Simulation summary

Formula  Space group  Case  Theory  Remark  Result
RbCuCl3  I4/mcm  (100) surface, 14.1 Å film  PET-OMat-S (machine-learned potential)  -  surface energy 0.1 J/m^2
Zn6S2SeTe3  Cm  neutral Te vacancy (site 3 of 3), 36-atom cell  DD-PBE0+SOC  -  calculated maximum gap around the Fermi energy 1.756 eV; calculated gap between the highest occupied and lowest unoccupied levels 1.756 eV
AlLaPt4Zn2  R-3m, no. 166  (10-10) slab, 6.2-Å-thick slab  HSE06 hybrid DFT  -  density of states N(E) averaged over approximately E_F ± 0.2 eV 0.331 states/eV per atom
NiYb  Pnma, no. 62  (010) slab, 5.8-Å-thick slab  HISS+SOC  doubtful: the gap is so narrow that the bands may be crossed or inverted  calculated direct gap E_g,dir 0.250 eV
CoFe8  I4/mmm, no. 139  (110) slab, 11.9-Å-thick slab  DFT (PBEsol)  -  surface energy 2.9 J/m^2
Br2Cl4MnTl2  I4/mmm, no. 139  -  r²SCANh  -  net magnetization 0.3 μB per atom
FeCo5Al4  P4/mmm  -  DFT (PBEsol)  without LO-TO splitting  ω_max(Γ) 411 cm^-1
Pt2RuSc3  P-3m1, no. 164  (10-10) slab, 3.9-Å-thick slab  DFT (PBEsol)  -  density of states N(E) averaged over approximately E_F ± 0.2 eV 0.617 states/eV per atom
IrSSb  Pca2_1, no. 29  (010) slab, 6.0-Å-thick slab  HSE06 hybrid DFT  -  IP 5.1 eV
BrF2K3  Immm, no. 71  (100) slab, 6.4-Å-thick slab  r2SCAN meta-GGA  -  IP 4.9 eV
GaNZr2  R3m, no. 160  (11-20) slab, 9.7-Å-thick slab  HSE06 hybrid DFT  -  calculated band-gap energy 0.0 eV
GaAlBAs3  Pm  Se substituting for As (site 6 of 6), 1 in 24  DFT (PBEsol)  -  energy of substitution 0.7 eV
Cs2CdNiF6  Fm-3m  -  PBEsol+DMFT  not the ground state  maximum long-time d-shell magnetic moment in the paramagnetic phase 1.938 μ_B; instantaneous d-shell moment (maximum over sites) 1.954 μ_B
CGaTa2  R3m, no. 160  Zn_Ga center, doped with 14.3% zinc  r2SCAN meta-GGA  -  unit cell dimension a 3.087 angstrom; unit-cell edge length c 20.64 angstrom; average distance from the impurity site to the 13 nearest atoms 2.977 angstrom; volumetric strain based on volume per atom 0.130 %
AgIn3P2Te2  P-4m2, no. 115  Si_P center, site fraction 1/8  r²SCAN+SOC  doubtful: it includes the strain energy of another functional's geometry  energy of substitution 1.3 eV
Ca6OSSi2  C2/m, no. 12  -  HSE06 hybrid DFT  doubtful: it includes the strain energy of another functional's geometry  formation enthalpy -1.2 eV atom⁻¹
GeSn  P-1, no. 2  -  r2SCAN meta-GGA  -  unit cell dimension a 4.335 angstrom; unit-cell parameter b 7.516 angstrom; unit-cell edge length c 11.39 angstrom
Rh2Co  -  (0001) film, about 13 Å thick ({111} on the underlying cubic axes), with Ru for the outermost Rh  MS-PBEl  -  workfunction 5.2 eV
Mo2NiTi3  P4/mmm, no. 123  V_Mo^{×} center, supercell of 24 atoms  DFT (PBEsol)  -  density of states N(E) averaged over approximately E_F ± 0.4 eV 1.071 states/eV per atom
PtSeTe  P2_1/m, no. 11  Se_Pt^{×} center, supercell of 24 atoms  DFT (PBEsol)  -  density of states N(E) averaged over approximately E_F ± 0.4 eV 0.347 states/eV per atom
Sr3Pt7Zn2  C2/m  -  r2SCAN meta-GGA  -  density of states N(E) averaged over approximately E_F ± 0.4 eV 0.415 states/eV per atom
CuLaRhZn  R3m, no. 160  (11-20) slab, 4.3-Å-thick slab  HSE06 hybrid DFT  -  calculated band-gap energy 0.0 eV
C4CrNbTa2  R3m, no. 160  Zr_Nb center, site fraction 1/4  r2SCAN meta-GGA  -  unit cell dimension a 3.152 angstrom; unit-cell edge length c 30.07 angstrom; average distance from the impurity site to the 6 nearest atoms 2.276 angstrom; volumetric strain based on volume per atom 1.036 %
Bi2CoTi4  I4/mcm, no. 140  (101) slab, 6.5-Å-thick slab  HSE06 hybrid DFT  -  calculated band-gap energy 0.0 eV